| compound | case | functional | remark | result |
|---|---|---|---|---|
| β-Si₃N₄(0001) slab carrying 6.0 OH and 6.0 NH surface groups per nm² | reaction O-[C3H9Si]* + HfCl4 → O-HfCl3* + [C3H9Si]Cl at a full inhibitor layer of (dimethylamino)trimethylsilane (bound by SiMe3(NMe2) + H* → SiC3H9* + C2H7N; 2.0 per nm²), surface cell area 1.50 nm², p = 10 Pa | transition-state theory on rev-vdW-DF2//r2SCAN+rVV10 | not checked against measurements; the slab has a lower form; with estimated vibrations | log10 of net reaction events per site per second at 150 °C, disregarding competing reactions -22.3; log10 of net reaction events per site per second at 250 °C, disregarding competing reactions -18.3; log10 of net reaction events per site per second at 350 °C, disregarding competing reactions -15.5 |
| amorphous SiO2 with 4.1 OH per nm² | reaction C6H15OSi* + H* → C6H16OSi at a full inhibitor layer of butyl(dimethylamino)dimethylsilane (bound by SiMe2(nBu)(NMe2) + H* → SiC6H15* + C2H7N; 2.1 per nm²), 1.45 nm² cell | transition-state theory on HSE06-D3(BJ)//r2SCAN+rVV10 | r2SCAN+rVV10 missed its lab check on layers' densities and losses; a higher saddle may lie on the way; an unconfirmed saddle; one patch of a glass that a learned potential made; the saddle covers only part of the step; the slab has a lower form; with estimated vibrations | log10 of net reaction events per site per second at 150 °C, disregarding competing reactions -14.7; log10 of net reaction events per site per second at 250 °C, disregarding competing reactions -8.1; log10 of net reaction events per site per second at 350 °C, disregarding competing reactions -3.7; log10 of net reaction events per site per second at 450 °C, disregarding competing reactions -0.9 |
| amorphous HfO₂ surface with an OH density of 6.7 nm⁻² | reaction Ru(tmm)(CO)3 → Ru(tmm)(CO)2* + CO (Ru(tmm)(CO)3 = tricarbonyl(trimethylenemethane)ruthenium) at a full inhibitor layer of trimethoxy(propyl)silane (bound by Si(nPr)(OMe)3 + H* → SiC5H13O2* + CH4O; 2.5 per nm²), surface cell area 1.19 nm², p = 10 Pa | transition-state theory on HSE06-D3(BJ)//r2SCAN+rVV10 | not checked against measurements; from a constrained structure, not a true saddle; one patch of a glass that a learned potential made; the final products' energy is unknown; with estimated vibrations | log10 of net reaction events per site per second at 150 °C, disregarding competing reactions -58.5; log10 of net reaction events per site per second at 250 °C, disregarding competing reactions -47.4; log10 of net reaction events per site per second at 350 °C, disregarding competing reactions -39.8 |
| clean Ru(0001) surface | reaction [C5H9O2]* + Hf(NMe2)4 → NMe2* + [C5H9O2]Hf(NMe2)3* (Hf(NMe2)4 = tetrakis(dimethylamido)hafnium) at a full inhibitor layer of pivalic acid (bound by tBuCOOH → C5H9O2* + ½ H2; 3.8 per nm²), less one molecule per cell,, surface cell area 1.57 nm², p = 10 Pa | transition-state theory on rev-vdW-DF2//r2SCAN+rVV10 | not checked against measurements; a chelated product may be lower; a product has no bond to the surface, and might desorb; the product can fall back, so it assumes a further step that takes 1 s; with estimated vibrations | log10 of net reaction events per site per second at 150 °C, disregarding competing reactions -21.5; log10 of net reaction events per site per second at 250 °C, disregarding competing reactions -18.7; log10 of net reaction events per site per second at 350 °C, disregarding competing reactions -16.8 |
| amorphous Al₂O₃ surface with an OH density of 7.2 nm⁻² | reaction O-H* + MoO2Cl2 → O-MoO2Cl* + HCl at a full inhibitor layer of ethanol (bound by EtOH + OH* → C2H5O* + H2O; 5.4 per nm²), less one molecule per cell,, surface cell area 1.11 nm², p = 10 Pa | transition-state theory on rev-vdW-DF2//r2SCAN+rVV10 | not checked against measurements; one patch of a glass that a learned potential made; the slab has a lower form; with estimated vibrations | log10 of net reaction events per site per second at 250 °C, disregarding competing reactions 0.5; log10 of net reaction events per site per second at 400 °C, disregarding competing reactions 0.1; log10 of net reaction events per site per second at 550 °C, disregarding competing reactions -0.1 |
| clean W(110) surface | reaction MoCl5 → MoCl4* + Cl* at a full inhibitor layer of tris(dimethylamino)(methyl)silane (bound by SiMe(NMe2)3 → SiC5H15N2* + C2H6N*; 1.3 per nm²), surface cell area 1.48 nm², p = 10 Pa | transition-state theory on optB88-vdW//r2SCAN+rVV10 | not checked against measurements; the inhibitors move aside, over an unknown barrier; the product can fall back, so it assumes a further step that takes 1 s; with estimated vibrations | log10 of net reaction events per site per second at 250 °C, disregarding competing reactions -1.6; log10 of net reaction events per site per second at 400 °C, disregarding competing reactions -1.0; log10 of net reaction events per site per second at 550 °C, disregarding competing reactions -0.6 |
| amorphous Ta₂O₅ surface with an OH density of 4.7 nm⁻² | reaction O-H* + Hf(MeCp)2Me2 → O-Hf(MeCp)2Me* + CH4 (Hf(MeCp)2Me2 = dimethylbis(methylcyclopentadienyl)hafnium), surface cell area 1.27 nm², p = 10 Pa | transition-state theory on HSE06-D3(BJ)//r2SCAN+rVV10 | r2SCAN+rVV10 missed its lab check on sticking probabilities; one patch of a glass that a learned potential made; the saddle covers only part of the step; the slab has a lower form | log10 of net reaction events per site per second at 150 °C, disregarding competing reactions 4.1; log10 of net reaction events per site per second at 250 °C, disregarding competing reactions 4.1; log10 of net reaction events per site per second at 350 °C, disregarding competing reactions 4.0; log10 of net reaction events per site per second at 450 °C, disregarding competing reactions 4.0 |
| clean Cu(111) surface | reaction SiH3(NiPr2) → SiH2(NiPr2)* + H* (SiH3(NiPr2) = (diisopropylamino)silane) at a full inhibitor layer of butanethiol (bound by BuSH → C4H9S* + ½ H2; 6.1 per nm²), surface cell area 1.48 nm², p = 10 Pa | transition-state theory on r2SCAN+rVV10 | not checked against measurements; a surface atom is drawn up, over an unknown barrier; from a constrained structure, not a true saddle; the final products' energy is unknown; with estimated vibrations | log10 of net reaction events per site per second at 150 °C, disregarding competing reactions -40.4; log10 of net reaction events per site per second at 250 °C, disregarding competing reactions -32.9; log10 of net reaction events per site per second at 350 °C, disregarding competing reactions -27.8 |
| amorphous TiO₂ surface with an OH density of 4.1 nm⁻² | reaction O-H* + Ru(PhEt)(Et-chd) → O-Ru(Et-chd)(PhEt·H)* (Ru(PhEt)(Et-chd) = (1-ethyl-1,4-cyclohexadiene)(ethylbenzene)ruthenium), surface cell area 1.46 nm², p = 10 Pa | transition-state theory on HSE06-D3(BJ)//r2SCAN+rVV10 | r2SCAN+rVV10 missed its lab check on sticking probabilities; a higher saddle may lie on the way; a lower path may exist; crowded by its periodic images; one patch of a glass that a learned potential made; the product can fall back, so it assumes a further step that takes 1 s; the saddle covers only part of the step; with estimated vibrations | log10 of net reaction events per site per second at 150 °C, disregarding competing reactions -6.4; log10 of net reaction events per site per second at 250 °C, disregarding competing reactions -5.6; log10 of net reaction events per site per second at 350 °C, disregarding competing reactions -6.8; log10 of net reaction events per site per second at 450 °C, disregarding competing reactions -8.1 |